Simulation summary

compound  case  method  principal component of A(¹⁴N) with the smallest absolute value [MHz]  nitrogen-14 hyperfine interaction tensor eigenvalue with the middle absolute value [MHz]  ¹⁴N HFC tensor principal value of greatest magnitude [MHz]  core contribution to A$_{iso}$(¹⁴N) [MHz]
w-aluminium nitride  Cr$_{Al}$, charge -1, spin 2, about C3v symmetry, nucleus: N with 4 Al at 1.87 to 1.90 Å, 4.8 Å from the atom with the most spin, mean of 6 alike  HSE06  0.32  0.33  0.57  -0.03